First-principles data

cubic PdAu3 (Fm-3m); PET-MAD-S 1.6 (machine-learned potential) (remark: doubtful: the cell and its end members may not have kept one structure); energy of mixing from Au and Pd in the Im-3m structure -71.33 meV/atom
cubic PdAu (Pm-3m); PW91; energy of mixing from Au and Pd in the Im-3m structure -92.70 meV/atom